DFT results

According to r2SCAN, SnCu₈ [I4/mmm] has an electronic density of states near the Fermi level (within about 0.4 eV) of 0.297 states/eV per atom. According to WC, GeSi₅ [P6₃mc] has a calculated largest energy gap near the Fermi level of 0.265 eV and a calculated occupied-unoccupied gap of 0.265 eV. At the LDA level, a neutral Ne interstitial (Neᵢ) in SnPd₂Se₃ [P3̄] (36-atom cell, from the pure elements) (remark: doubtful: it includes the strain energy of another functional's geometry) shows an E_f of 1.2 eV. According to HSE06, the (001) face of InI₂ [Pnna] (16.6 Å film) has an electron affinity of 3.8 eV. At the HISS+SOC level, the (010) surface of K3LaF6 [C2/m] (6.7 Å film) shows a calculated direct band gap of 8.082 eV. At the MS-B86bl level, a neutral N interstitial in Ni3Sb [Pm-3n] (32-atom cell) shows an electronic density of states near the Fermi level (within about 0.4 eV) of 0.843 states/eV per atom. According to HSE06, the (110) face of xenotime-type HoAsO₄ (5.0 Å film) has a calculated bandgap energy of 5.3 eV. At the HSE06 level, a neutral Ir vacancy in MnIrCoAl [F-43m] (32-atom cell) shows an electronic density of states near the Fermi level (within about 0.4 eV) of 0.361 states/eV per atom, an electron spin polarization in an energy window around EF of -24.24 %, a net magnetic moment of the simulation cell (spin only) of 39.24 Bohr magnetons and a highest spin moment of any atom of 3.868 Bohr magnetons. At the LDA level, AlGa₃AsSb₃ [P1] shows a calculated occupied-unoccupied gap of 0.033 eV. According to PBEsol, CoMgLi₂F₆ [R3] has a highest spin moment of any atom of 2.617 Bohr magnetons. According to HSE06, As substituting for Se in Cu2HgGeS3Se [Cm] (1 in 4) (remark: doubtful: it includes the strain energy of another functional's geometry) has a ΔE_sub of 1.5 eV. At the r2SCAN level, O substituting for N in TiMoN2 [P-3m1] (1 in 18) shows a ΔE_sub of -1.9 eV. According to PBEsol, Na2TlPO4 [I-42m] (remark: doubtful) has a directionally averaged hole effective mass (harmonic mean) of 0.862 m_0. According to PBEsol+DMFT, substitutional Ge on the Al site (Ge_Al) (10-fold site) in Al₈Mn₄La [C2/m] (1 in 16) (remark: not the ground state) has a largest screened d-shell local moment in the paramagnetic phase of 2.309 Bohr magnetons and a largest instantaneous d-shell magnetic moment of 2.837 Bohr magnetons. According to SCAN+rVV10, the (112̄0) face of InAg₃Mg₂ [P3̄m1] (9.4 Å film) has a work function φ of 4.2 eV. At the HSE06 level, P substituting for B in NbPtB [Cmcm] (1 in 10) shows a ΔE_sub of 0.8 eV. At the r2SCAN+D3(BJ)-ATM level, substitutional C on the B site (C_B) in Pd₆Ba₂BAs [R3̄m] (1 in 4) (remark: doubtful: it includes the strain energy of another functional's geometry) shows a ΔE_sub of 1.5 eV. According to AM05, CuNi₄Co₃ [P4mm] has an electronic density of states near the Fermi level (within about 0.4 eV) of 1.223 states/eV per atom, an electron spin polarization in an energy window around EF of -61.39 % and a highest spin moment of any atom of 1.681 Bohr magnetons. According to r2SCAN, a neutral Ta-on-Se antisite in a sheet of TaSe2 (36-atom cell) has a calculated occupied-unoccupied gap of 0.000 eV. According to HISS, a neutral Li interstitial (Liᵢ) in InBa₃Se₄Cl [I4/mcm] (36-atom cell) has a calculated largest energy gap near the Fermi level of 2.225 eV, a calculated occupied-unoccupied gap of 0.936 eV, a net magnetic moment of the simulation cell (spin only) of 1 Bohr magnetons and a highest spin moment of any atom of 0.174 Bohr magnetons. According to PBEsol, ZnFe₄Hf₅ [P4/mmm] has an elastic modulus C44 of 65.77 GPa, a νH of 0.308, a polycrystalline longitudinal sound velocity of 4.601 km s⁻¹, a transverse wave speed cT in a polycrystalline solid of 2.424 km s⁻¹ and a Debye temperature (elastic) of 324.5 K. According to r2SCAN, a neutral missing Zn atom (v_Zn) (site 1 of 5) in Zn₅Mg₂S₇ [R3m] (42-atom cell) has a mean outward NN displacement Δr around the defect of 0.052 Å and a maximum atomic displacement in the host lattice of 0.156 Å. According to HSE06, substitutional Pt on the Ni site (Pt_Ni) in NiCdC₂O₆ [R3̄] (1 in 7) has a calculated largest energy gap near the Fermi level of 3.398 eV, a calculated occupied-unoccupied gap of 3.398 eV, a net magnetic moment of the simulation cell (spin only) of 12 Bohr magnetons and a highest spin moment of any atom of 1.772 Bohr magnetons. According to r2SCAN, Mo₂TaC₂ [P4/mbm] has a formation energy of 0.2 eV atom⁻¹. According to r2SCAN, a neutral F interstitial in elpasolite-type K2LiFeF6 [Fm-3m] (30-atom cell) has a net magnetic moment of the simulation cell (spin only) of 14 Bohr magnetons and a highest spin moment of any atom of 4.130 Bohr magnetons. According to r2SCAN, the neutral O self-interstitial (Oᵢ) in Cu₃YO₄ [Pm3̄n] (32-atom cell, from the pure elements) has an E_f of 1.3 eV. At the B3LYP level, substitutional Ru on the Mo site (Ru_Mo) in 2H-MoSe₂ (1 in 8) shows a calculated occupied-unoccupied gap of 0.000 eV, a net magnetic moment of the simulation cell (spin only) of 2 Bohr magnetons and a highest spin moment of any atom of 0.767 Bohr magnetons. According to PBEsol+SOC, Fe substituting for Al in RhGa4Al [I4/mcm] (25% Fe) has an electronic density of states near the Fermi level (within about 0.4 eV) of 0.423 states/eV per atom, a net magnetic moment of the simulation cell (spin only) of 2.367 Bohr magnetons, a highest spin moment of any atom of 2.469 Bohr magnetons and a highest atom-resolved orbital moment mL in absolute value of 0.090 Bohr magnetons. According to HISS, a film, in (100) orientation, of SnLaMg₂Ge (about 9 Å thick) has a work function φ of 3.7 eV. At the r2SCAN level, the (010) face of Ga₂SSe₂ [Cm] (5.6 Å film) shows an electron affinity of 4.0 eV. At the HSE06 level, a neutral Co-on-Ni antisite defect (Co_Ni) in Ni₂CoMgC [P4/mmm] (30-atom cell, from the pure elements) (remark: doubtful: it includes the strain energy of another functional's geometry) shows an E_f of 0.8 eV. According to r2SCAN, substitutional Bi on the Mn site (Bi_Mn) in thortveitite-type Mn₂P₂O₇ [C2/m] (1 in 8) (remark: not the ground state) has a calculated largest energy gap near the Fermi level of 1.270 eV and a calculated occupied-unoccupied gap of 1.270 eV.